DFT results

r2SCAN run on amorphous InGaZnO4 (cooled at 3 K/ps), O atom (bonded to 1 In, 1 Ga and 1 Zn at 1.84 to 2.07 Å), defect-free, quenched sample 2 (remark: such values missed their lab check; a learned potential made the glass) finished: quadrupole coupling C_Q of ¹⁷O = 4.32 MHz, field-gradient asymmetry η = 0.39
HSE06 on r2SCAN geometries run on amorphous Ga2O3, O atom (bonded to 3 Ga; 2.66 Å from the defect) at an O vacancy (charge 0; the missing O was bonded to 3 Ga; nearest metals Ga at 1.5 Å, Ga at 1.7 Å, Ga at 2.0 Å, Ga at 2.8 Å and Ga at 3.1 Å) (remark: such values missed their lab check; a learned potential made the glass) finished: quadrupole coupling C_Q of ¹⁷O = 5.74 MHz
HSE06 on r2SCAN geometries run on amorphous In-Ga-Zn-O (In:Ga:Zn = 2:1:1), O atom (bonded to 3 In and 1 Zn; 2.69 Å from the defect) at an O vacancy holding one H (charge +1; as H on metal; the missing O was bonded to 3 In and 1 Zn; nearest metals In at 1.9 Å, In at 2.5 Å, Zn at 2.6 Å, In at 2.7 Å and In at 3.3 Å) (remark: such values missed their lab check; a learned potential made the glass; includes a lasting rearrangement of the glass) finished: quadrupole coupling C_Q of ¹⁷O = -2.78 MHz
HSE06 on r2SCAN geometries run on amorphous In-Ga-Zn-O (In:Ga:Zn = 3:1:1), O atom (bonded to 2 In and 2 Ga; 3.49 Å from the defect) at an O vacancy (charge 0; the missing O was bonded to 3 In; nearest metals In at 1.9 Å, In at 1.9 Å, In at 2.0 Å, Ga at 3.5 Å and In at 3.8 Å) (remark: such values missed their lab check; a learned potential made the glass) finished: quadrupole coupling C_Q of ¹⁷O = 4.33 MHz